In5AlAs3Sb3 (space group Amm2), neutral In vacancy (5-fold site), 24-atom cell by LDA -> density of electronic states g(E) within roughly 0.4 eV on either side of the Fermi level 0.377 states/eV per atom
PuZnGa (space group Imma, No. 74) by TM -> density of electronic states g(E) within roughly 0.4 eV on either side of the Fermi level 1.352 states/eV per atom, spin polarization near the Fermi level 67.51 %, maximum site-projected spin moment 5.187 μ_B
TaNb$_3$Se$_8$ (space group P-3m1, No. 164) by HSE06+D3(BJ) -> density of electronic states g(E) within roughly 0.4 eV on either side of the Fermi level 0.422 states/eV per atom, ΔH$_{mix}$ relative to TaSe$_2$ (P-3m1) and NbSe$_2$ (P-3m1) -1.216 meV per atom
Cr$_4$ZnC$_2$P (space group P-6m2, No. 187), $\mathrm{Cd_{Zn}}$ defect, 1 out of 4 by r2SCAN -> density of electronic states g(E) within roughly 0.4 eV on either side of the Fermi level 0.647 states/eV per atom, spin polarization near the Fermi level 45.35 %, net spin magnetic moment per cell 21.38 μ_B, maximum site-projected spin moment 1.901 μ_B
Sr$_3$Pd (space group Cmcm, No. 63), $\mathrm{Hf_{Sr}}$ defect (14-fold site), 1 out of 18 by r2SCAN -> density of electronic states g(E) within roughly 0.4 eV on either side of the Fermi level 0.832 states/eV per atom
Y2Ir3Ga (space group R-3m), neutral Ga vacancy, 24-atom cell by r²SCAN+D3(BJ)-ATM (remark: doubtful: the average over energy may be far from the value at the Fermi level itself, and can even change the other way) -> density of electronic states g(E) within roughly 0.4 eV on either side of the Fermi level 0.630 states/eV per atom
Hf$_3$TaS$_2$Te$_5$Se (space group Pm, No. 6) by r²SCAN+D3(BJ) -> density of electronic states g(E) within roughly 0.4 eV on either side of the Fermi level 0.364 states/eV per atom
RuAgO3 (space group Pmmm), neutral H interstitial, 30-atom cell by r2SCAN -> density of electronic states g(E) within roughly 0.4 eV on either side of the Fermi level 0.501 states/eV per atom
Sr$_5$Ga$_5$Bi (space group P-6m2, No. 187), neutral $\mathrm{Va_{Sr}}$ defect (5-fold site), 33-atom host supercell by r²SCAN+SOC -> density of electronic states g(E) within roughly 0.4 eV on either side of the Fermi level 0.318 states/eV per atom
V12CuGe3 (space group Pmmm), neutral V vacancy (site 3 of 5), 32-atom cell by LDA -> density of electronic states g(E) within roughly 0.4 eV on either side of the Fermi level 1.250 states/eV per atom
cobalt(III) selenide (Co$_2$Se$_3$) (space group R-3c, No. 167), (0001) surface plane, 5.2 Å thick film by MS-PBEl -> density of electronic states g(E) within roughly 0.4 eV on either side of the Fermi level 0.618 states/eV per atom, spin polarization near the Fermi level 56.44 %, maximum site-projected spin moment 1.291 μ_B
VPt3 (space group P63/mmc), Ag substituting for Pt, 1 in 18 by PBEsol (remark: doubtful: the cells may be in different spin or electronic states, so their differences needn't come from the stated change) -> density of electronic states g(E) within roughly 0.4 eV on either side of the Fermi level 0.993 states/eV per atom, spin polarization near the Fermi level 1.51 %, net spin magnetic moment per cell 0.399 μ_B, maximum site-projected spin moment 0.721 μ_B